Calculated properties

| Crystal | Symmetry | System | Functional | Remark | Result |
|---|---|---|---|---|---|
| InGaZnO4 | P2/m | interstitial N, with its cations ordered, net spin 2 μB at charge +1 and 1 μB at charge 0, in a metastable form at charge +1 | DD-r2SCAN + one-dimensional multiphonon theory with HSE06 coupling | one charge is never the lowest (negative U); from an extrapolated curve; other routes probably dominate; such values missed their lab check badly, and real capture can be far faster | direct multiphonon-emission cross section for conduction-band electron capture at room temperature, q = +1 9e-15 cm²; hole trapping cross-section at room temperature, direct multiphonon mechanism, trap charge 0 before capture 6.5e-21 cm² |
| hydroxylated α-cristobalite SiO2(101) with 4.9 single silanols per nm² | - | reaction O-SiMe3* + BCl3 → O-BCl2* + SiMe3Cl (inhibitor's displacement; following O-H* + SiMe3(NMe2) → O-SiMe3* + HNMe2; the grafted Si is bonded to one O of the surface), 1.63 nm² supercell | rev-vdW-DF2//r2SCAN+rVV10 | not checked against measurements | adsorption energy of the reactant before it reacts (negative values mean binding) -0.56 eV; energy of the separated products relative to the separated reactants -0.28 eV; energy of the adsorbed products relative to the separated reactants, before desorption -0.78 eV; E_des of the gaseous product 0.51 eV |
| Zn at the Σ13 (431)[-111] symmetric tilt grain boundary in bcc Mo | - | 1 solute atom per 1.01 nm² | RPBE | only its sign in r2SCAN was checked against measurements | Rice-Wang ΔW_sep per solute, most favorable free-surface site on either side of the fracture (< 0 embrittling) -1.04 eV |
| monoclinic HfO2 | - | Ti replacing Hf, M_tot = 1 μ_B at q = -1, M_tot = 2 μ_B at q = -2 | r2SCAN meta-GGA | this method missed its lab check | double acceptor level (-2/-1) above Ev 4.44 eV; double acceptor level (-2/-1) below Ec 0.14 eV |
| Ge | - | Ni interstitial, lowest-energy state along the hop path | HSE06 hybrid DFT | the same calculation in r2SCAN missed its lab check | algebraically smallest eigenvalue of Pij, the elastic dipole tensor, in the 0 charge state (positive if the crystal expands) 2.3 eV; P2 (q = 0), elastic dipole tensor eigenvalue with P1 ≤ P2 ≤ P3 (positive for expansion) 2.3 eV; highest principal component of the elastic dipole tensor, P_max (charge state 0, positive for expansion of the host) 4.7 eV |
| CuHF⁻(g) → CuH⁻(g) + F(g) | - | - | ωB97M-V//ωB97X-D3(BJ) | not checked against measurements | reaction energy for dissociation at 0 K 5.98 eV |
| GaEt3 adsorbed on Ru(0001), with a full layer of H in fcc hollows | - | molecular adsorbate, areal density 0.99 nm⁻² | r2SCAN+rVV10 | - | closest-contact distance between adsorbate Ga and surface H atoms not bonded to each other 2.70 angstrom |
| β-phase Si3N4 (0001) surface with areal densities of 6.0 NH2/nm² and 6.0 NH/nm² | - | band of the symmetric N-H stretch of hydrogen-bonded NH2 bonded to Si (the higher in wavenumber of 2 such; 2 modes per cell) at the reacting site after the step N-MoF5* + N2H4 → N-MoF4(NHNH2)* + HF (earlier: MoF6 binds at N-H and loses F as HF; one surface proton had also moved), 1.5 nm² surface cell | rev-vdW-DF2 | the product may have lower forms | average bond length for the stretching mode 1.021 angstrom |
| Al2O3 with an amorphous structure | - | one Kr atom, single-cell bottleneck in a ring containing 5 aluminum and 5 oxygen atoms, center-to-nearest-atom distance 1.56 Å in the pristine glass, closest approach 2.46 Å between Kr and O | r2SCAN on r2SCAN+rVV10 geometries | not checked against measurements; a learned potential made the glass; bonds of the glass change; one of the path's saddles is unconfirmed, so the barrier may be too low; a lower path may be missing; the top is approximate, as no saddle converged | permeation energy barrier ΔE_perm (top of the easiest pathway through the glass, with the free gas as zero) 6.81 eV; ETS − E_min for diffusion (TS: highest point of the easiest path through the glass, min: lowest-energy site) 5.18 eV |
| amorphous phase of In-Ga-Zn-O with 1:1:2 cation stoichiometry | - | O atom (bonded to 1 In and 3 Zn; 2.63 Å from the defect) at an O vacancy holding one H (charge -1; as H on metal; the missing O was bonded to 2 In and 2 Zn; nearest metals Zn at 1.6 Å, In at 1.9 Å, Zn at 2.3 Å, In at 2.8 Å and Zn at 3.5 Å) | HSE06 on r2SCAN geometries | such values missed their lab check; a learned potential made the glass; metals trap two of the electrons, and in HSE06 such forms are almost never as stable as charge +1 | electric quadrupole coupling constant C_Q of the O-17 nucleus -2.07 MHz |
| initially clean buckled-dimer Si(100)-p(2×2) with 10.2 Cl atoms added per nm² | - | one impact of a neutral 25 eV Ar atom, incident along the normal, on a line that passes 1.55 Å from Cl 0.7 Å below the top and 1.81 Å from Cl 1.9 Å below the top, slab at 0 K, depths below the host's highest atom, negative above it | r2SCAN molecular dynamics | one trajectory, not a mean | depth of the projectile at t = 40.9 fs 1.09 angstrom; depth of the projectile at t = 90.7 fs 3.34 angstrom; depth of the projectile at t = 196.8 fs 2.58 angstrom; depth of the projectile at t = 340.8 fs -0.56 angstrom; depth of the projectile at t = 445.8 fs -3.78 angstrom |
| O-transfer channel of the gas-phase WOF4 + CO reaction leading to WF4 + CO2 | - | - | ωB97M-V//ωB97X-D3(BJ) | - | ratio of the Eckart tunneling-corrected to the uncorrected rate constant for the highest TS at 100 °C 1.2; ratio of the Eckart tunneling-corrected to the uncorrected rate constant for the highest TS at 200 °C 1.1; ratio of the Eckart tunneling-corrected to the uncorrected rate constant for the highest TS at 300 °C 1.1; ratio of the Eckart tunneling-corrected to the uncorrected rate constant for the highest TS at 400 °C 1.1 |
| 4H-CSi | - | B replacing Si, most stable configuration of each charge state | HSE06 hybrid DFT | not checked against measurements | algebraically smallest eigenvalue of Pij, the elastic dipole tensor, in the 0 charge state (positive if the crystal expands) -8.3 eV; P2 (q = 0), elastic dipole tensor eigenvalue with P1 ≤ P2 ≤ P3 (positive for expansion) -7.4 eV; highest principal component of the elastic dipole tensor, P_max (charge state 0, positive for expansion of the host) -2.8 eV |
| MoSSe/WSe2 heterobilayer with AbA CbC stacking (top layer S-Mo-Se from the bottom up) | - | stacking written from the bottom layer up, anion sites capitalized, lattice mismatch fully accommodated by strain | HSE06 on r2SCAN+rVV10 geometries | not checked against measurements | VBM at K relative to the vacuum level above -4.759 eV; layer 1 character of the valence-band maximum (bottom layer = 1) 100 %; layer 2 character of the valence-band maximum (bottom layer = 1) 0.00 %; K-point conduction-band minimum (CBM) measured from the upper-surface vacuum level -3.819 eV; layer-resolved CBM weight (layer 1, numbered bottom to top) 0.00 %; layer-resolved CBM weight (layer 2, numbered bottom to top) 100 % |
| Al2O3/4H-SiC(0001) | - | C atom (bonded to 3 Si at 1.87 to 1.90 Å and 1 Al at 1.99 Å; 3.0 Å from the defect's centre; 0.8 Å into the 4H-SiC from the interface at the C face (000-1) of 4H-SiC) at a C dangling bond (backed by three Si) (charge 0; spin moment 1 μB; 1.1 Å into the 4H-SiC from the interface at the C face (000-1) of 4H-SiC) in a stack | PBEsol ΔSCF on HSE06 geometries | atoms' shifts narrowly missed their lab check; one small model of the interface | ΔEB^initial(C 1s) vs. the same atom without the defect -0.02 eV; final-state component of the C 1s CLS vs. the same atom in the defect-free cell -0.03 eV |
| an extra O atom in amorphous WSi2 | - | mean over cells, without zero-point energy | PBEsol on rescaled r2SCAN geometries | not checked against measurements; the glass itself settled at a site, which makes this unsure; for H in metallic glasses such barriers are mostly above the measured ones; a learned potential made the glass | Ea for diffusion 2.28 eV |